At the GGA-PBEsol level, Al3B2As5 (R3m, No. 160) (-1.2% (10-10) biaxial strain) shows a computed lowest direct band-gap energy E_dir of 0.364 eV.